Computed values

## WPtNi [Imm2]
PET-OMat-S (machine-learned potential) results
B0: 269 GPa

## monoclinic cobalt manganese tungsten phosphide Co4Mn3WP4 [Pm]
MACE-MPA-0 (machine-learned potential) results
B0: 142 GPa

## triclinic Si10C8SnGe [P1]
GFN1-xTB (tight binding) results
B0: 158 GPa

## trigonal scandium indium nitride ScInN2 [P3m1]
r²SCAN results
B0: 142 GPa

## TiWO5 [Pmn21]
GGA-PBE results
B0: 126 GPa

## triclinic ZnLiPTe3Se [P1]
PET-OMAD-S (machine-learned potential) results
B0: 20 GPa

## LaY3Ge2I4 [Pm]
PET-OMAD-S+D3(BJ) (machine-learned potential) results
B0: 32 GPa

## monoclinic magnesium zinc oxide Mg3Zn2O5 [C2/m]
rigid-ion Morse (force field) results
B0: 176 GPa

## tetragonal ScSiGeNbO8 [I-4m2]
GGA-PBEsol results
B0: 214 GPa

## tetragonal RbCs3Cl2Br2 [I4/mmm]
PET-OMAD-S (machine-learned potential) results
B0: 13 GPa

## monoclinic Ru2TeSe3 [P2_1]
GGA-PBEsol results
B0: 150 GPa

## Ta2WMo2 [Fmmm]
PET-OMAD-S (machine-learned potential) results
B0: 229 GPa